DFT results

Y4Ag3Ga in R-3m, rhombohedral / r2SCAN+D3(BJ) / average DOS within approximately ±0.4 eV of the Fermi level 0.705 states/eV per atom
CaScSb in P4/nmm, neutral Sc vacancy, 24-atom cell / PBEsol / average DOS within approximately ±0.4 eV of the Fermi level 1.009 states/eV per atom
Zr2FeSi2 in C2/m, monoclinic, neutral Fe_Si center (9-fold site), 30-atom supercell / LDA / average DOS within approximately ±0.4 eV of the Fermi level 0.796 states/eV per atom / spin polarisation near the Fermi level -1.91 % / net spin magnetisation per cell 2.498 μB / largest atomic spin magnetic moment 1.769 μB
PtTe2 in P-3m1 / TASK / average DOS within approximately ±0.4 eV of the Fermi level 0.338 states/eV per atom
Zr3Ta2Ti3Si8 in Pm, monoclinic, neutral V_Zr center (site 1 of 3), 32-atom supercell / PBEsol / average DOS within approximately ±0.4 eV of the Fermi level 0.436 states/eV per atom
Hf5TiN6 in P-6m2, hexagonal, Bi_Hf center (site 3 of 3), substituted fraction x = 1/20 / r2SCAN / average DOS within approximately ±0.4 eV of the Fermi level 0.251 states/eV per atom
Ta2V2CN3 in P3m1, trigonal, neutral H_i center, 32-atom supercell / optB88-vdW / average DOS within approximately ±0.4 eV of the Fermi level 0.629 states/eV per atom
In2BPAs2 in Imm2, orthorhombic, neutral V_B center, 30-atom supercell / LDA / average DOS within approximately ±0.4 eV of the Fermi level 0.301 states/eV per atom